Calculated properties

crystal & space group & case & method & remark & result \\
\hline
MoW3Te8 & - & sheet & PET-OMat-S (machine-learned potential) & - & highest zone-centre vibration of the computed cell 272.7 cm⁻¹ \\
AlAs & - & - & DFT (r2SCAN) & - & highest zone-centre vibration of the computed cell 393.7 cm⁻¹ \\
Ti2Co2SbAs & #115 & - & DFT (PBE) & - & highest zone-centre vibration of the computed cell 304.8 cm⁻¹; energy of mixing from TiCoSb and TiCoAs in the F-43m structure 31.39 meV/atom \\
Ta2Ga3Ag3 & #115 & - & MACE-MPA-0 (machine-learned potential) & - & highest zone-centre vibration of the computed cell 173.4 cm⁻¹ \\
Hg4Mg5ZnS4Te6 & #6 & - & SevenNet-l3i5+D3(BJ) (machine-learned potential) & - & highest zone-centre vibration of the computed cell 298.5 cm⁻¹; energy of mixing from Hg2Zn3S2Te3 and Hg2Mg3S2Te3 in the Cm structure -8.099 meV/atom \\
RbKAl2F8 & #65 & - & DFT (PBEsol) & - & highest zone-centre vibration of the computed cell 661.4 cm⁻¹ \\
InGaSe2 & #125 & - & PET-OMat-S (machine-learned potential) & - & highest zone-centre vibration of the computed cell 237.5 cm⁻¹ \\
ScAlB2N4 & #6 & - & MACE-MPA-0 (machine-learned potential) & - & highest zone-centre vibration of the computed cell 941.0 cm⁻¹ \\
Na5Li3O4 & #215 & - & DFT (PBEsol) & - & highest zone-centre vibration of the computed cell 440.1 cm⁻¹ \\
Sc3AlN4 & P-43m & - & DFT (PBEsol) & - & highest zone-centre vibration of the computed cell 627.6 cm⁻¹; energy of mixing from AlN and ScN in the F-43m structure 70.86 meV/atom \\
Sc3Ga2N5 & C2/m & - & DFT (PBE) & - & highest zone-centre vibration of the computed cell 590.6 cm⁻¹ \\
Li2MnFeAs2O8 & #26 & - & CHGNet 0.3.0 (machine-learned potential) & not the ground state & highest zone-centre vibration of the computed cell 756.6 cm⁻¹; energy of mixing from LiMnAsO4 and LiFeAsO4 in the Pnma structure -0.429 meV/atom \\